At the HSE06 ΔSCF on r2SCAN+rVV10 geometries level, a C atom (bonded to 3 H and Si; C-Si 1.86 Å) of intact adsorbed SiMe3(OMe) on bare, unpassivated (0001) surface of the α polymorph of Al2O3 (at a coverage of 0.73/nm²) (remark: not checked against measurements; at best metastable, as a reacted form is lower) shows a core-level C 1s binding-energy shift (relative to C bonded to 3 H and Si in gaseous SiMe3(OMe)) of 0.37 eV. According to r2SCAN ΔSCF on r2SCAN+rVV10 geometries, a C atom (bonded to 3 H and S) of intact adsorbed MeSH on hydroxylated monoclinic HfO2(-111), with 2.3 terminal OH and 2.3 bridging OH per nm² (coverage 0.76 per nm²) (remark: not checked against measurements) has a core-level C 1s binding-energy shift (relative to C bonded to 3 H and S in gaseous MeSH) of -1.13 eV, an initial-state part of the C 1s shift (relative to C bonded to 3 H and S in gaseous MeSH) of 0.23 eV and a final-state (screening) part of the C 1s shift (relative to C bonded to 3 H and S in gaseous MeSH) of -1.36 eV. According to HSE06 ΔSCF on r2SCAN+rVV10 geometries, a C atom (in C6H19HfInN3O2; bonded to 3 H and N; 4.9 Å above the adsorbate-free surface's top heavy atom; one of 5 alike) of the adsorbed product of the step In-O-H* + Hf(NMe2)4 → In-O-Hf(NMe2)3* + HNMe2 (earlier: InMe3 binds at O-H and loses Me as CH4, then H2O replaces the grafted group's Me with OH, releasing CH4 (twice)) on hydroxylated α-cristobalite SiO2(101) (single silanols, 4.9 OH/nm²) (at a coverage of 0.61/nm²) (remark: not checked against measurements; the product may have lower forms) has a C 1s core-electron binding energy shift (ΔCEBE) relative to C coordinated by 3 H and one N in the free TDMAH molecule of 0.86 eV. At the RPBE ΔSCF on r2SCAN+rVV10 geometries level, a C atom (bonded to 3 H and C) of intact adsorbed butanal on Mo(110), with half a layer of O in threefold hollows (2×1) (coverage 0.89 per nm²) (remark: not checked against measurements; the hole is probably overscreened in this small cell) shows a core-level C 1s binding-energy shift (relative to C bonded to 3 H and C in gaseous butanal, after adding the adsorbate-free surface's work function) of -0.99 eV.